Within HSE06, NiGaCr4S8 (space group F-43m) is found to have an electronic permittivity of 8.90, a refractive index of 2.98, a birefringence of 0.000, a reflectance below the gap of 0.248 and an electronic polarisability of 41.9 Å³ per formula unit. K2Cu3Ge5O14 (space group P-1) was studied in HSE06, where its electronic permittivity equals 3.08, its refractive index equals 1.76, its birefringence equals 0.125, its reflectance below the gap equals 0.075 and its electronic polarisability equals 31.9 Å³ per formula unit. 19H-SiC was studied in r2SCAN, where its electronic permittivity equals 6.62, its ionic permittivity equals 3.33, its refractive index equals 2.57, its birefringence equals 0.044, its reflectance below the gap equals 0.194 and its electronic polarisability equals 3.22 Å³ per formula unit. Measurements on SiC (3C, F-43m) find an electronic permittivity of 6.5. Measurements on SiC (α (4H or 6H)) find a size of the birefringence of 0.043 (single crystal, at 589 nm). Measurements on SiC (α, P63mc) find a refractive index of 2.63. CuAlBr4 (space group P-42c) was studied in r²SCAN and r²SCAN+rVV10, where its electronic permittivity equals 3.51, its ionic permittivity equals 1.42, its refractive index equals 1.87, its birefringence equals 0.045, its reflectance below the gap equals 0.092 and its electronic polarisability equals 18.1 Å³ per formula unit. Within r2SCAN, monoclinic BaMo2TeO9 is found to have an electronic permittivity of 4.34, an ionic permittivity of 16.5, a refractive index of 2.08, a birefringence of 0.132, a reflectance below the gap of 0.123 and an electronic polarisability of 23.2 Å³ per formula unit. As measured, BaMo2TeO9 (P21) has a size of the birefringence of 0.97 (β, monoclinic, single crystal, at 499654 nm, size of n_z - n_y (dielectric axes), n_y larger, at 0.6 THz, terahertz time-domain spectroscopy). Within r²SCAN and r²SCAN+rVV10, SrZnSnSe4 (space group Ama2) is found to have an electronic permittivity of 6.13, an ionic permittivity of 4.13, a refractive index of 2.48, a birefringence of 0.317, a reflectance below the gap of 0.180 and an electronic polarisability of 29.5 Å³ per formula unit. K2B6H6 (space group Fm-3m) was studied in HSE06, where its electronic permittivity equals 2.73, its refractive index equals 1.65, its birefringence equals 0.000, its reflectance below the gap equals 0.060 and its electronic polarisability equals 14.8 Å³ per formula unit. Within r²SCAN and r²SCAN+rVV10, La3Au3Bi4 (space group I-43d) is found to have an electronic permittivity of 28.4, an ionic permittivity of 5.37, a refractive index of 5.33, a birefringence of 0.000, a reflectance below the gap of 0.468 and an electronic polarisability of 59.4 Å³ per formula unit.